DFT results

r2SCAN+rVV10 run on BL Nb₂PtS₆ finished: normal stiffness K_n = 66.4 GPa/nm, interlayer shear stiffness = 26.2 GPa/nm, spacing between the closest atomic planes of the two layers = 2.26 Å
r2SCAN+rVV10 run on BL SrB₂Se₆ finished: normal stiffness K_n = 123 GPa/nm, interlayer shear stiffness = 14.3 GPa/nm, spacing between the closest atomic planes of the two layers = 2.16 Å